Simulation summary

Task: estimate the RPBE + transition-state theory with r2SCAN vibrations result for SiTa2 in No. 140 (Si-rich by 0.2 at.%) (remark: the same calculation in r2SCAN missed its lab check on diffusion in compounds; a lower path may exist).
Answer: E_a of Ta net-transport diffusivity (not tracer) at 300 °C, ∥ c 4.14 eV, base-10 logarithm of the net-transport diffusion coefficient of tantalum along [001], as distinct from its tracer value, in cm²/s at 100 °C -60.4, base-10 logarithm of the net-transport diffusion coefficient of tantalum along [001], as distinct from its tracer value, in cm²/s at 300 °C -40.9 and base-10 logarithm of the net-transport diffusion coefficient of tantalum along [001], as distinct from its tracer value, in cm²/s at 400 °C -35.5